First-principles data

We ran DFT-HSE06 on Ca4As2ClI (R-3m) and found that its theoretical min. direct gap is 2.400 eV.

When unstrained SnO (P4/nmm) is measured, the smallest direct gap is 2.27 eV. We ran r2SCAN+D3(BJ) on SnO (Pmn2_1) (+4.5% [100]/[001] shear strain) and found that its theoretical min. direct gap is 2.362 eV.

When CH4N2Te (P21/c) is calculated with SCAN0, the theoretical min. direct gap is 5.091 eV.

We ran LAK on Li5NBr2 (Immm) (+3% (001) biaxial strain) and found that its theoretical min. direct gap is 2.858 eV.

When C10H5ClF2As2OS (P-1) is calculated with PBE0-1/3, the theoretical min. direct gap is 4.017 eV.

We ran DFT-PBEsol on K3Tl2Br5 (I4/mmm) and found that its theoretical min. direct gap is 2.467 eV.

We ran DFT-HSE06 on AuAlSiSe4 (I-4) and found that its theoretical min. direct gap is 2.563 eV, its hole effective mass (harmonic mean over directions) is 0.935 mₑ, its Voigt–Reuss–Hill shear modulus is 23.27 GPa, its isotropic Young's modulus in the Voigt–Reuss–Hill (VRH) scheme is 58.45 GPa, its C11 is 59.20 GPa and its C12 is 25.99 GPa.

We ran PBEsol0 on LiSr2CuO4 (P4/mmm) and found that its theoretical min. direct gap is 3.289 eV.